Simulation summary

r2SCAN gives orthorhombic Ir2ZrHf (Amm2) a cell volume per atom of 18.0 Å^3/atom.
PBEsol predicts that Tb2CoGa8 (P4/mmm) has a volumetric mass density of 8.12 g/cc, an energy relative to competing phases of 7 meV atom⁻¹ and a N(EF) of 0.34 per eV per atom.
HSE06 gives tetragonal MgKAs (P4/nmm) a theoretical direct band gap of 1.95 eV, a theoretical electronic band gap Eg with SOC included of 1.83 eV, a volumetric mass density of 2.84 g/cc and an energy relative to competing phases of -119 meV atom⁻¹.
HSE06 predicts that BiO(PO4) (P212121) has a theoretical E_gap of 2.42 eV.
r2SCAN predicts that monoclinic Sn3TlLi6 (P21/m) has a cell volume per atom of 19.8 Å^3/atom.
r2SCAN predicts that BaLaMgRuO6 (Cm) has a ΔHf of -2.65 eV per atom.
r2SCAN, on the structure from r2SCANh, of the electrons alone, at long wavelengths gives Ag2BeSiTe4 (I-4) a r2SCAN refractive index of 2.987 and a birefringence Δn (r2SCAN) of 0.035.
Boltzmann equation in r2SCAN+rVV10 predicts that trigonal In2Mg2Se5 (P-3m1) has a wave-like tunneling fraction of the lattice thermal conductivity at room temperature from the Boltzmann transport equation with r2SCAN of 3.58 % and a r2SCAN+vdW average phonon linewidth-to-frequency ratio at room temperature of 3.5 %.
phonons alone in r2SCAN, at 300 K predicts that orthorhombic Zr4BN2 (Cmcm) has a conduction-electron mean free path at room temperature calculated with r2SCAN plus any correction for spin-orbit interaction of 5.6 nm and a phonon-limited electrical resistivity at room temperature of 48.76 uOhm cm.
r2SCAN+rVV10 gives monoclinic InY3Te2 (C2/m) a net spin moment of 0.00 μB/atom.
r2SCAN predicts that Mn7GeN2 (P4/mmm) has a maximum atomic magnetic moment μ_max of 4.07 μ_B, a μ_0M_s of 0.24 T, an abs(P(EF)) of 18 % and an energy advantage of parallel spin alignment over the best alternative arrangement of -120 meV per magnetic atom.
Boltzmann equation in PET-OMat, on a structure that the potential relaxed and DFT didn't predicts that Na4Ni3Ga2O10 (P-1) (temperature: 300) has a proportion of lattice thermal conductivity due to interband phonon tunnelling at room temperature (Boltzmann transport, machine-learned interatomic potential) of 8.16 %, a relative contribution of four-phonon processes to the scattering of heat-carrying modes at room temperature, from the Boltzmann transport equation with a machine-learned potential of 3.3 %, a phonon mean free path at 50% cumulative lattice thermal conductivity at room temperature (BTE, machine-learning potential) of 20.6 nm, a 300 K lattice thermal conductivity (LTC) along a from the Peierls–Boltzmann equation using a machine-learned potential of 7.40 W/m·K, a bb component of the lattice thermal conductivity tensor at room temperature (BTE with MLIP force constants) of 4.80 W/m·K and a phonon thermal conductivity along the c axis at room temperature from the BTE with an ML potential of 4.70 W/m·K.
r2SCAN predicts that Cu2SiTe2Se (Cmc21) has a shear modulus of 29 GPa and an elastic modulus of 74 GPa.
r2SCAN+U+rVV10 predicts that ZnFe2Cl8 (C2/m) has a compression modulus of 22 GPa.
HSE06 gives tetragonal TiAgLaO4 (P4/nmm) a theoretical E_gap of 2.98 eV.
Boltzmann equation in the hybrid HSE06 gives ilmenite-type NaNbO3 (R-3) (temperature: 300) a HSE06 lattice thermal conductivity κ_lat at room temperature, averaged over x, y and z of 4.76 W/m·K, a lattice contribution to the thermal conductivity at room temperature, minimized over direction (Boltzmann equation, HSE06 hybrid functional) of 2.57 W/m·K, a lattice thermal conductivity anisotropy ratio κ_max/κ_min at room temperature (BTE, HSE06) of 2.27, an average phonon linewidth as a percentage of frequency at room temperature from a BTE calculation at the HSE06 level of 2.72 % and an off-diagonal share of the lattice thermal conductivity at room temperature in an HSE06 BTE calculation of 7.79 %.